{"formula": "CaPb2PtO6", "sg": "Cmmm", "xc": "r2SCAN", "DOS at E_F [per eV per atom]": 0.13}
{"formula": "BaMnRhO6", "sg": "P312, no. 149", "xc": "r2SCAN", "EFG V_zz (Ba) [×10²¹ V/m²]": -11.7, "barium electric field gradient (EFG) asymmetry parameter": 0.00, "abs(C_Q) for Ba [MHz]": 67.0, "highest pure quadrupole resonance frequency of barium [MHz]": 33.5, "EFG V_zz (Mn) [×10²¹ V/m²]": 1.08, "manganese electric field gradient (EFG) asymmetry parameter": 0.00}